{"formula": "a-SiO₂ with a surface OH coverage of 4.1 per nm²", "case": "reaction O-H* + MoO2Cl2 → O-MoO2Cl* + HCl at a full inhibitor layer of butyl(dimethylamino)dimethylsilane (bound by SiMe2(nBu)(NMe2) + H* → SiC6H15* + C2H7N; 2.1 per nm²), 10 Pa gas pressure, 1.45 nm² cell", "xc": "transition-state theory on HSE06-D3(BJ)//r²SCAN+rVV10", "remark": "not checked against measurements; one patch of a glass that a learned potential made; the slab has a lower form; with estimated vibrations", "Arrhenius activation energy of the reaction from the adsorbed state at 400 °C [eV]": 0.93, "log10 of the surface reaction rate constant relative to the adsorbed state, k in s⁻¹, T = 400 °C": 5.3, "log10 of the back-reaction rate constant in s⁻¹ at 400 °C": 10.3, "log10 of the reaction probability at 400 °C": -7.1}
{"formula": "NH₂/NH-terminated amorphous Si₃N₄ (4.3 NH₂/nm², 4.3 NH/nm²)", "case": "reaction N-H* + HfI4 → N-HfI3* + HI, 10 Pa gas pressure, 1.16 nm² cell", "xc": "transition-state theory on HSE06-D3(BJ)//r²SCAN+rVV10", "remark": "r2SCAN+rVV10 missed its lab check on sticking probabilities; includes a surface proton's move; its edge-sharing tetrahedra may be unusually reactive; one patch of a glass that a learned potential made; the slab has a lower form", "Arrhenius activation energy of the reaction from the adsorbed state at 250 °C [eV]": 1.07, "log10 of the surface reaction rate constant relative to the adsorbed state, k in s⁻¹, T = 250 °C": 1.4}
{"formula": "bare Ru(0001) surface", "case": "reaction Hf(OtBu)4 → C16H35HfO4* + H* (by C-H scission; Hf(OtBu)4 = tetrakis(tert-butoxo)hafnium) at a full inhibitor layer of butanethiol (bound by BuSH → C4H9S* + ½ H2; 5.7 per nm²), less one molecule per cell,, 10 Pa gas pressure, 1.57 nm² cell", "xc": "transition-state theory on rev-vdW-DF2//r²SCAN+rVV10", "remark": "not checked against measurements; with estimated vibrations", "Arrhenius activation energy of the reaction from the adsorbed state at 250 °C [eV]": 2.15, "log10 of the surface reaction rate constant relative to the adsorbed state, k in s⁻¹, T = 250 °C": -9.3, "log10 of the back-reaction rate constant in s⁻¹ at 250 °C": 9.7, "log10 of the reaction probability at 250 °C": -24.3}
{"formula": "HfO₂(1̄11) (monoclinic, hydroxylated, terminal OH 2.3/nm², bridging OH 2.3/nm²)", "case": "reaction O-H* + HfCl4 → O-HfCl3* + HCl, 10 Pa gas pressure, 1.31 nm² cell", "xc": "transition-state theory on ωB97M-V//r²SCAN+rVV10", "remark": "r2SCAN+rVV10 missed its lab check on sticking probabilities; the saddle may be that of another motion; with estimated vibrations", "Arrhenius activation energy of the reaction from the adsorbed state at 250 °C [eV]": 0.57, "log10 of the surface reaction rate constant relative to the adsorbed state, k in s⁻¹, T = 250 °C": 6.9, "log10 of the back-reaction rate constant in s⁻¹ at 250 °C": 12.9, "log10 of the reaction probability at 250 °C": 0.0}
{"formula": "a-Al₂O₃ with a surface OH coverage of 7.2 per nm²", "case": "reaction O-H* + Mo(PhEt)2 → O-Mo(PhEt)(PhEt·H)* (Mo(PhEt)2 = bis(ethylbenzene)molybdenum) at a full inhibitor layer of (dimethylamino)trimethylsilane (bound by SiMe3(NMe2) + H* → SiC3H9* + C2H7N; 2.7 per nm²), 10 Pa gas pressure, 1.11 nm² cell", "xc": "transition-state theory on HSE06-D3(BJ)//r²SCAN+rVV10", "remark": "not checked against measurements; a spectator ligand has slipped on or left its metal; crowded by its periodic images; one patch of a glass that a learned potential made; the slab has a lower form; with estimated vibrations", "Arrhenius activation energy of the reaction from the adsorbed state at 250 °C [eV]": 4.42, "log10 of the surface reaction rate constant relative to the adsorbed state, k in s⁻¹, T = 250 °C": -30.4, "base-10 logarithm of the per-site forward rate in s⁻¹ at 250 °C, assuming no reverse reaction": -36.9}
{"formula": "bare TiN(100) slab", "case": "reaction [C6H6N]* + Ru(C6H6)(chd) → [C6H6N]Ru(C6H6)* + chd (Ru(C6H6)(chd) = (benzene)(1,3-cyclohexadiene)ruthenium) at a full inhibitor layer of aniline (bound by aniline → C6H6N* + ½ H2; 4.5 per nm²), 10 Pa gas pressure, 1.78 nm² cell", "xc": "transition-state theory on r²SCAN+rVV10", "remark": "not checked against measurements; from a constrained structure, not a true saddle; with estimated vibrations", "Arrhenius activation energy of the reaction from the adsorbed state at 250 °C [eV]": 5.50, "lg(A/s⁻¹) for the forward reaction of the adsorbed reactant, T = 250 °C": 13.0, "log10 of the surface reaction rate constant relative to the adsorbed state, k in s⁻¹, T = 250 °C": -40.0, "log10 of the reaction probability at 250 °C": -53.4}
{"formula": "bare Mo(110) surface", "case": "reaction [C5H14NSi]* + Mo(NtBu)2(NMe2)2 → NMe2* + [C5H14NSi]Mo(NtBu)2(NMe2)* (Mo(NtBu)2(NMe2)2 = bis(tert-butylimido)bis(dimethylamido)molybdenum) at a full inhibitor layer of (dimethylamino)trimethylsilane (bound by SiMe3(NMe2) → SiC5H14N* + ½ H2; 2.0 per nm²), 10 Pa gas pressure, 1.54 nm² cell", "xc": "transition-state theory on optB88-vdW//r²SCAN+rVV10", "remark": "not checked against measurements; with estimated vibrations", "Arrhenius activation energy of the reaction from the adsorbed state at 250 °C [eV]": 1.47, "log10 of the surface reaction rate constant relative to the adsorbed state, k in s⁻¹, T = 250 °C": -4.7, "log10 of the back-reaction rate constant in s⁻¹ at 250 °C": 0.4, "base-10 logarithm of the per-site forward rate in s⁻¹ at 250 °C, assuming no reverse reaction": -9.5}
{"formula": "amorphous TiO2 with 4.1 OH per nm²", "case": "reaction Mo(CO)6 → Mo(CO)5* + CO, 1.46 nm² cell, gas at 10 Pa", "xc": "transition-state theory on rev-vdW-DF2//r²SCAN+rVV10", "remark": "this method missed its lab check on sticking probabilities; one patch of a glass that a learned potential made", "Arrhenius activation energy of the reaction from the adsorbed state at 250 °C [eV]": 1.28, "log10 of the surface reaction rate constant relative to the adsorbed state, k in s⁻¹, T = 250 °C": 0.4, "log10 of the back-reaction rate constant in s⁻¹ at 250 °C": 7.0, "log10 of the reaction probability at 250 °C": -12.4}
{"formula": "hydroxylated hexagonal La₂O₃(0001) slab with a surface OH concentration of 10.0 nm⁻²", "case": "reaction O-H* + SiMe3(NMe2) → O-SiMe3* + HNMe2 (SiMe3(NMe2) = (dimethylamino)trimethylsilane), 10 Pa gas pressure, 1.20 nm² cell", "xc": "transition-state theory on ωB97M-V//r²SCAN+rVV10", "remark": "r2SCAN+rVV10 missed its lab check on sticking probabilities; the slab has a lower form; the surface has many forms, and lower ones may exist", "Arrhenius activation energy of the reaction from the adsorbed state at 250 °C [eV]": 1.03, "log10 of the surface reaction rate constant relative to the adsorbed state, k in s⁻¹, T = 250 °C": 0.8, "log10 of the back-reaction rate constant in s⁻¹ at 250 °C": -8.9, "log10 of the reaction probability at 250 °C": -10.7}
{"formula": "bare Cu(111) surface", "case": "reaction [C2H3O2]* + AlMe2(OiPr) → Me* + [C2H3O2]AlMe(OiPr)* (AlMe2(OiPr) = isopropoxodimethylaluminium) at a full inhibitor layer of acetic acid (bound by AcOH → C2H3O2* + ½ H2; 6.7 per nm²), 10 Pa gas pressure, 1.48 nm² cell", "xc": "transition-state theory on r²SCAN+rVV10", "remark": "not checked against measurements; from a constrained structure, not a true saddle; with estimated vibrations", "Arrhenius activation energy of the reaction from the adsorbed state at 250 °C [eV]": 0.67, "lg(A/s⁻¹) for the forward reaction of the adsorbed reactant, T = 250 °C": 13.1, "log10 of the surface reaction rate constant relative to the adsorbed state, k in s⁻¹, T = 250 °C": 6.6, "log10 of the reaction probability at 250 °C": -4.7}
{"formula": "bare W(110) surface", "case": "reaction MoF6 → MoF5* + F* at a full inhibitor layer of pyridine (bound by pyridine → C5H4N* + ½ H2; 4.7 per nm²), 10 Pa gas pressure, 1.48 nm² cell", "xc": "transition-state theory on r²SCAN+rVV10", "remark": "not checked against measurements; each molecule is taken to wait as the bound ion; from a constrained structure, not a true saddle; other bonds change too; the adsorbed precursor is ionized, so this holds only at about one per cell; the inhibitors move aside, over an unknown barrier; the top may be a constrained point on the way into the layer; with estimated vibrations", "Arrhenius activation energy of the reaction from the adsorbed state at 400 °C [eV]": 1.43, "lg(A/s⁻¹) for the forward reaction of the adsorbed reactant, T = 400 °C": 12.2, "log10 of the surface reaction rate constant relative to the adsorbed state, k in s⁻¹, T = 400 °C": 1.5, "base-10 logarithm of the per-site forward rate in s⁻¹ at 400 °C, assuming no reverse reaction": 1.5}
{"formula": "m-ZrO₂(1̄11) hydroxylated with 4.5 bridging OH nm⁻²", "case": "reaction O-H* + hexyne → O-(hexyne·H)* (hexyne = 3-hexyne), 10 Pa gas pressure, 1.33 nm² cell", "xc": "transition-state theory on r²SCAN+rVV10", "remark": "this method missed its lab check on sticking probabilities; a lower path may exist", "Arrhenius activation energy of the reaction from the adsorbed state at 250 °C [eV]": 1.10, "lg(A/s⁻¹) for the forward reaction of the adsorbed reactant, T = 250 °C": 11.9, "log10 of the surface reaction rate constant relative to the adsorbed state, k in s⁻¹, T = 250 °C": 1.3, "log10 of the back-reaction rate constant in s⁻¹ at 250 °C": -0.5, "base-10 logarithm of the per-site forward rate in s⁻¹ at 250 °C, assuming no reverse reaction": -4.5}